First-principles data

Q: What does r²SCAN and r²SCAN+rVV10 give for In4Se3S [P6_3mc] (remark: signs depend on the cell's orientation)?
A: The r13 is 0.35 pm/V, the r51 is 0.34 pm/V and the r33 is -0.10 pm/V.

Q: What does r²SCAN and r²SCAN+rVV10 give for SeO2 [P2_12_12_1] (remark: signs depend on the cell's orientation)?
A: The r63 is 7.92 pm/V, the r41 is 7.51 pm/V and the r52 is 3.21 pm/V.

Task: estimate the r²SCAN result for Mg2InPN4 [Pmn21] (remark: signs depend on the cell's orientation).
Answer: r33 -0.72 pm/V, r23 0.54 pm/V, r42 0.27 pm/V, r51 -0.21 pm/V and r13 0.12 pm/V

Q: What does r²SCAN give for Mg2GaVO6 [R3] (remark: signs depend on the cell's orientation)?
A: The r33 is 25.0 pm/V, the r13 is 14.4 pm/V, the r51 is 6.44 pm/V, the r22 is 1.54 pm/V, the r41 is -0.10 pm/V and the r11 is -0.03 pm/V.

Task: estimate the r²SCAN result for As2Te2O9 [Cc] (remark: signs depend on the cell's orientation).
Answer: r11 -0.72 pm/V, r13 0.50 pm/V, r51 -0.49 pm/V and r42 -0.07 pm/V

Task: estimate the r²SCAN result for wurtz-stannite Li2CdGeO4 (remark: signs depend on the cell's orientation).
Answer: r33 -1.59 pm/V, r23 0.98 pm/V, r13 0.64 pm/V, r42 0.48 pm/V and r51 0.15 pm/V

Q: What does r²SCAN give for BaPdWO6 [P312] (remark: signs depend on the cell's orientation)?
A: The r22 is 1.52 pm/V and the r41 is -0.78 pm/V.

Task: estimate the r²SCAN result for Ca4Bi6O13 [Amm2] (remark: signs depend on the cell's orientation).
Answer: r51 -5.83 pm/V, r23 -1.16 pm/V, r33 -1.08 pm/V, r42 0.97 pm/V and r13 -0.20 pm/V

Task: estimate the r²SCAN and r²SCAN+rVV10 result for Se3S2 [Cc] (remark: signs depend on the cell's orientation).
Answer: r11 -5.55 pm/V, r62 -2.91 pm/V, r21 -2.05 pm/V, r31 1.43 pm/V, r13 -1.18 pm/V and r53 1.14 pm/V

Q: What does r²SCAN and r²SCAN+rVV10 give for MgCdTe2 [Amm2] (remark: signs depend on the cell's orientation)?
A: The r42 is 3.53 pm/V, the r51 is -2.96 pm/V, the r23 is 2.67 pm/V, the r13 is -2.15 pm/V and the r33 is 0.52 pm/V.

Q: What does r²SCAN give for VO2F [Cc] (remark: signs depend on the cell's orientation)?
A: The r33 is 79.2 pm/V, the r31 is -49.5 pm/V, the r53 is -26.0 pm/V, the r51 is 25.6 pm/V, the r23 is 19.4 pm/V and the r42 is 10.8 pm/V.

Task: estimate the r²SCAN and r²SCAN+rVV10 result for CdZn2Se3 [Cc] (remark: signs depend on the cell's orientation).
Answer: r33 -3.19 pm/V, r21 -2.31 pm/V, r11 2.29 pm/V, r62 -2.29 pm/V, r23 1.70 pm/V and r13 1.65 pm/V

Task: estimate the r²SCAN and r²SCAN+rVV10 result for IrSF [P3m1] (remark: signs depend on the cell's orientation).
Answer: r33 5.41 pm/V, r22 -3.84 pm/V, r51 -3.28 pm/V and r13 -1.90 pm/V

Q: What does r²SCAN give for Y2WO6 [P2_12_12_1] (remark: signs depend on the cell's orientation)?
A: The r63 is 3.52 pm/V, the r41 is 2.55 pm/V and the r52 is 0.88 pm/V.

Task: estimate the r²SCAN result for HgBeS2 [Cm] (remark: signs depend on the cell's orientation).
Answer: r33 -2.71 pm/V, r53 2.07 pm/V, r23 1.49 pm/V and r13 -0.62 pm/V

Q: What does r²SCAN and r²SCAN+rVV10 give for MgGaAlTe2Se2 [P1] (remark: signs depend on the cell's orientation)?
A: The r23 is 1.13 pm/V, the r42 is 0.85 pm/V, the r21 is 0.72 pm/V, the r33 is 0.54 pm/V, the r13 is -0.51 pm/V and the r11 is -0.41 pm/V.

Task: estimate the r²SCAN and r²SCAN+rVV10 result for Sr4BiPO [I4mm] (remark: signs depend on the cell's orientation).
Answer: r13 2.02 pm/V, r33 -1.27 pm/V and r51 1.26 pm/V

Task: estimate the r²SCAN result for Zn3SeS2 [Cc] (remark: signs depend on the cell's orientation).
Answer: r33 2.31 pm/V, r11 -1.62 pm/V, r62 1.61 pm/V, r21 1.61 pm/V, r42 -1.16 pm/V and r51 -1.15 pm/V

Task: estimate the r²SCAN result for beta-SrAl2O4 [P6_3] (remark: signs depend on the cell's orientation).
Answer: r41 0.51 pm/V, r33 -0.39 pm/V, r13 -0.22 pm/V and r51 0.22 pm/V

Task: estimate the r²SCAN result for BeZnSn2As4 [I-4] (remark: signs depend on the cell's orientation).
Answer: r63 -1.69 pm/V, r41 -1.54 pm/V, r51 0.62 pm/V and r13 0.48 pm/V

Task: estimate the r²SCAN result for Ag2CdZn3Ga2S8 [P1] (remark: signs depend on the cell's orientation).
Answer: r11 -2.74 pm/V, r31 1.30 pm/V, r21 1.27 pm/V, r62 1.23 pm/V, r53 1.15 pm/V and r23 -0.32 pm/V

Task: estimate the r²SCAN and r²SCAN+rVV10 result for ZnMoTeO6 [P2_12_12] (remark: signs depend on the cell's orientation).
Answer: r52 -4.45 pm/V, r41 -3.31 pm/V and r63 -2.12 pm/V

Q: What does r²SCAN give for Mg3Al14O24 [Cm] (remark: signs depend on the cell's orientation)?
A: The r13 is 0.11 pm/V, the r33 is 0.09 pm/V, the r53 is 0.07 pm/V, the r31 is 0.06 pm/V, the r42 is -0.06 pm/V and the r11 is -0.05 pm/V.

Task: estimate the r²SCAN result for BaGaAlO4 [C2] (remark: signs depend on the cell's orientation).
Answer: r32 -2.27 pm/V, r43 -1.93 pm/V, r61 1.18 pm/V, r22 -1.13 pm/V, r52 0.91 pm/V and r41 0.87 pm/V

Task: estimate the r²SCAN result for Ag2SO4 [I-42m] (remark: signs depend on the cell's orientation).
Answer: r63 -3.20 pm/V and r41 -0.39 pm/V

Q: What does r²SCAN give for SrZrGe2O7 [C2] (remark: signs depend on the cell's orientation)?
A: The r12 is -0.40 pm/V and the r22 is -0.17 pm/V.

Q: What does r²SCAN give for RbGeB3O7 [Pna2_1] (remark: signs depend on the cell's orientation)?
A: The r33 is 1.49 pm/V, the r23 is -1.08 pm/V, the r51 is -0.81 pm/V, the r42 is -0.67 pm/V and the r13 is -0.58 pm/V.

Task: estimate the r²SCAN and r²SCAN+rVV10 result for SrLaAsS [R3m] (remark: signs depend on the cell's orientation).
Answer: r33 -3.84 pm/V, r13 -2.34 pm/V, r22 -0.87 pm/V and r51 -0.83 pm/V

Q: What does r²SCAN give for MgGeN2 [I-42d] (remark: signs depend on the cell's orientation)?
A: The r63 is 0.25 pm/V and the r41 is -0.06 pm/V.

Task: estimate the r²SCAN result for HgAl2S4 [I-4] (remark: signs depend on the cell's orientation).
Answer: r41 -4.47 pm/V, r63 -4.46 pm/V, r51 1.20 pm/V and r13 0.76 pm/V

Task: estimate the r²SCAN and r²SCAN+rVV10 result for Al5Sb3Se3 [Pmm2] (remark: signs depend on the cell's orientation).
Answer: r13 -1.64 pm/V, r42 1.54 pm/V, r51 -1.52 pm/V, r23 1.48 pm/V and r33 -0.54 pm/V

Q: What does r²SCAN give for BaGeTeO6 [P-6c2] (remark: signs depend on the cell's orientation)?
A: The r22 is 0.84 pm/V.